Formula  System  Functional  Remark  log10(R_Ir(111)/R_HfO2) for uptake at 150 °C  log10(R_Ir(111)/R_HfO2) for uptake at 250 °C  log10(R_Ir(111)/R_HfO2) for uptake at 350 °C
bare Ir(111) surface relative to amorphous HfO2 with 6.7 OH nm⁻²  initial uptake of tetrakis(dimethylamido)hafnium with no inhibitor, precursor pressure at the surface 10 Pa  transition-state theory on r2SCAN+rVV10 (no better than guessing on published processes)  this method missed its lab check on sticking probabilities; first steps on ideal surfaces, not a film's selectivity; one patch of a glass that a learned potential made; this approach missed its lab check on selectivity; uptake on Ir(111) may be too high  0.0  0.0  0.0